DFT results

We ran HSE06 on r²SCAN geometries on the antiphase boundary on (110) in SiC in F-43m (after sliding sideways from the ideal structure, repeated every 30 Å) (remark: not checked against measurements) and found that its calculated reference band gap, defect-free bulk is 2.227 eV.